Calculated properties

Crystal  Space group  Theory  Real relative permittivity (n² − k²) at 633 nm  Imaginary permittivity ε″ at 633 nm
La4Rh2Pd5  P2/m  r2SCAN meta-GGA  6.4  19
YAlB4  Cmmm  r2SCAN meta-GGA  0.86  10
Ni3Ga4  Ia-3d  r2SCAN meta-GGA  -2.5  13
ScZn3  Cmcm  r2SCAN meta-GGA  -4.0  22
ScZr12In3  P4/mmm  r2SCAN meta-GGA  -5.0  22
ScAu2Zn3  P6/mmm  r2SCAN meta-GGA  -2.1  11
Sc4ZnGa3  R-3m  r2SCAN meta-GGA  1.3  27
Ca2NiRuSn4  Amm2  r2SCAN meta-GGA  4.0  15
Ba3Pt7Au2  R-3m  r2SCAN meta-GGA  -2.1  25
V4GeC2  Cmcm  r2SCAN meta-GGA  -1.5  20
EuPdCuP2  I-4m2  r2SCAN meta-GGA  0.05  15
Sc3CuGe3  C2/m  r2SCAN meta-GGA  7.2  18
BaRhGa  P2_13  r2SCAN meta-GGA  0.36  20
ScZnInSn  Pmmm  r2SCAN meta-GGA  -14  26
Pt7SnGe2  I4/mmm  r2SCAN meta-GGA  -0.73  25
Y3Mg3PtCuZn  P-6  r2SCAN meta-GGA  -8.4  17